Calculated properties

| Crystal | Space group | System | Functional | ⟨ε∞⟩ | Isotropically averaged refractive index n(λ → ∞) |
|---|---|---|---|---|---|
| BaSr3SbBr5 | Imm2 | -0.8% biaxial strain in the (010) plane | r²SCAN+D4 | 3.886 | 1.971 |